PET-OMat-S (machine-learned potential) run on Ni₃AgZn₄ (Cmmm, orthorhombic) finished: formation enthalpy = -0.18 eV per atom
SevenNet-0 (machine-learned potential) run on Pt₃NiGe₂Si₂ (Pm, monoclinic) finished: formation enthalpy = -0.57 eV per atom
MACE-MPA-0 (machine-learned potential) run on InAl₃O₆ (Pm, monoclinic) finished: formation enthalpy = -2.56 eV per atom
DFT (PBEsol) run on La₂NiSiSe₆ (P4/mmm, tetragonal) finished: formation enthalpy = -0.94 eV per atom
DFT (PBE) run on Y₁₀FeTl₃ (P6₃/mmc, hexagonal) finished: formation enthalpy = -0.23 eV per atom
DFT-LDA run on TiHf₂VO₈ (Pmmm, orthorhombic) finished: formation enthalpy = -3.45 eV per atom
DFT (PBE) run on AgSbSe₂ (R3̄m, rhombohedral) (remark: doubtful: it includes the strain energy of another functional's geometry) finished: formation enthalpy = -0.16 eV per atom [expt.: AgSbSe2 (Fm-3m): formation enthalpy = -91 kJ/mol (298 K, EMF)]
DFT (PBE) run on In₂AlAs₃ (I4̄m2, tetragonal) finished: formation enthalpy = -0.31 eV per atom
DFT (PBEsol) run on ZrTiSi2O8 (P321), P321 order with 100% unlike pairs (remark: doubtful: it includes the strain energy of another functional's geometry) finished: formation enthalpy = -2.90 eV per atom
DFT (PBE) run on AuGaO₃ (C2/c, monoclinic) finished: formation enthalpy = -0.84 eV per atom
DFT (PBE) run on La₂FeAlO₆ (C2/m, monoclinic) finished: formation enthalpy = -2.78 eV per atom
SevenNet-0+D3(BJ) (machine-learned potential) run on BaSrZr₂O₆ (Amm2, orthorhombic) finished: formation enthalpy = -3.33 eV per atom
LAK run on LiAgF₂ (R3̄m, rhombohedral) (remark: doubtful: it includes the strain energy of another functional's geometry) finished: formation enthalpy = -2.31 eV per atom
AM05 run on CSi2O6 (C2) (remark: doubtful: it includes the strain energy of another functional's geometry) finished: formation enthalpy = -2.08 eV per atom
optB88-vdW run on W2MoReS8 (P-6m2) (remark: doubtful: it includes the strain energy of another functional's geometry) finished: formation enthalpy = -0.85 eV per atom
DFT-LDA run on brookite TiO2 (Pbca) finished: formation enthalpy = -3.40 eV per atom [expt.: formation enthalpy = -941.8 kJ/mol (brookite, 298 K)]
MACE-MPA-0 (machine-learned potential) run on Ta₂RuFe (P4/mmm, tetragonal) finished: formation enthalpy = -0.26 eV per atom
MACE-MPA-0 (machine-learned potential) run on Pb₃ZrSn₂O₉ (Cmm2, orthorhombic) finished: formation enthalpy = -1.88 eV per atom
RPBE run on RuNiGe2 (Pmc21) (remark: doubtful: it includes the strain energy of another functional's geometry) finished: formation enthalpy = -0.10 eV per atom
DFT (r2SCAN) run on Ge₂SiC (Cm, monoclinic) finished: formation enthalpy = 0.45 eV per atom
PET-MAD-S 1.6 (machine-learned potential) run on PbCdS₂ (Pmn2₁, orthorhombic) finished: formation enthalpy = -0.67 eV per atom
DFT (r2SCAN) run on Nb₂WO₆ (P4₂/mnm, tetragonal) finished: formation enthalpy = -2.53 eV per atom
DFT (PBE) run on In₂GaAlSb₄ (P3m1, trigonal) finished: formation enthalpy = -0.11 eV per atom
DFT (PBE) run on Cs4BiTaBr12 (P-3m1) finished: formation enthalpy = -1.43 eV per atom